Q: What does r2SCAN give for La₂NiGa₁₀ (I4/mmm, no. 139)?
A: The wavelength (dip in reflectance) is 440 nm and the reflectance (dip in reflectance) is 58 %.

Task: estimate the r2SCAN result for AgAuZn (P-6m2).
Answer: wavelength (dip in reflectance) 700 nm and reflectance (dip in reflectance) 78 %